formula; case; method; remark; result
isolated slab of 4 cation layers cleaved from bulk rutile GeO2 (P42/mnm) along the (110) plane; 2×1 cell of area 36 Å², 1 O added to each side in a peroxo configuration; one-shot HSE06 on r2SCAN+rVV10 orbitals and geometries; "not checked against measurements; the k-mesh can miss a band edge"; depth of the bulk conduction band minimum below the mean vacuum level of the two faces 5.88 eV
slab model of the orthorhombic Pca21 ZrO2 (111) surface (free-standing, 2 cation layers); 4 × (2 F in place of one O) on each side of the 46 Å² cell, polar c-axis, sides named by the as-cut polarization direction; one-shot HSE06 on r2SCAN+rVV10 orbitals and geometries; "not checked against measurements; the film left that phase as it relaxed, and what it became depends on the search; the phase may yet survive in DFT; the k-mesh can miss a band edge"; electron affinity (negative polarization face) 4.67 eV